Calculations on Pt3Hf2Mg2 (space group R-3m) with r2SCAN meta-GGA yield a DOS at the Fermi level of 0.32 per eV per atom.
Calculations on Ca4Pt (space group Cmce) with r²SCAN+rVV10 yield a DOS at the Fermi level of 0.60 per eV per atom.
Calculations on Rh9Cr2V (space group P4/mmm) with r2SCAN meta-GGA yield a DOS at the Fermi level of 0.97 per eV per atom.
Calculations on FeCaSi3 (space group I4mm) with r2SCAN meta-GGA yield a DOS at the Fermi level of 0.50 per eV per atom.
With r2SCAN meta-GGA, we obtain for AlGa2Au4Y (space group R-3m) a DOS at the Fermi level of 0.33 per eV per atom.
With r2SCAN meta-GGA, we obtain for Sn7Pt2Ca3 (space group Cmmm) a DOS at the Fermi level of 0.43 per eV per atom.
With r2SCAN meta-GGA, we obtain for Al7Ag2Gd3 (space group R-3m) a DOS at the Fermi level of 0.34 per eV per atom.
Calculations on CoGa4Al (space group I4/mcm) with r2SCAN meta-GGA yield a DOS at the Fermi level of 0.38 per eV per atom.
Calculations on Ga3Mn5 (space group Cmmm) with r2SCAN meta-GGA yield a DOS at the Fermi level of 0.58 per eV per atom.
With r2SCAN meta-GGA, we obtain for Ga2InLa4 (space group R-3m) a DOS at the Fermi level of 1.05 per eV per atom.
With r²SCAN+U, we obtain for V4YbO8 (space group P21/c) a DOS at the Fermi level of 0.34 per eV per atom.
With r2SCAN meta-GGA, we obtain for Rh3NiY4 (space group Pmmm) a DOS at the Fermi level of 0.54 per eV per atom.
Calculations on Zn4Mg2Ba3 (space group C2/m) with r2SCAN meta-GGA yield a DOS at the Fermi level of 0.61 per eV per atom.
Calculations on IrY6Se5 (space group C2/m) with r2SCAN meta-GGA yield a DOS at the Fermi level of 0.58 per eV per atom.
With r2SCAN meta-GGA, we obtain for SnGa4Rh5 (space group P4/mmm) a DOS at the Fermi level of 0.30 per eV per atom.
Calculations on NiYBN (space group P4/nmm) with r2SCAN meta-GGA yield a DOS at the Fermi level of 0.33 per eV per atom.